First-principles data

InPtZr (P-62m) / DFT (PBEsol) / ρ 11.61 g/cm^3 / avg. NN distance rNN 2.773 Å / unit-cell parameter a 7.412 Å / cell parameter along the c axis 3.619 Å / average distance from the In site to its 4 nearest neighbors 2.716 Å